Computed values

Task: estimate the r2SCAN+rVV10 result for a sheet of Hf5S8Se2 (C2/m) (1 layer).
Answer: cleaving energy 0.29 J m⁻²

Task: estimate the r2SCAN+D3(BJ) result for a two-dimensional crystal of ScTeSe₄ (C2/m) (2 layers).
Answer: cleaving energy 0.37 J m⁻²

Task: estimate the HSE06+D3 result for a two-dimensional crystal of MgMn₂O₈ (P-3m1) (2 layers).
Answer: cleaving energy 0.20 J m⁻²

Task: estimate the r2SCAN+rVV10 result for a two-dimensional crystal of MnTeMoO₆ (P2₁2₁2) (1 layer) (remark: not the ground state).
Answer: cleaving energy 0.54 J m⁻²